Calculated properties

Q: What does DFT (LDA) give for Ag2NaKC4N4 (#10) (at p = 8 GPa)?
A: The mean atomic volume is 13.2 Å³ per atom.

Task: estimate the vdW-DF3-opt1 result for TiSn2S3Se3 (P3m1).
Answer: mean atomic volume 22.9 Å³ per atom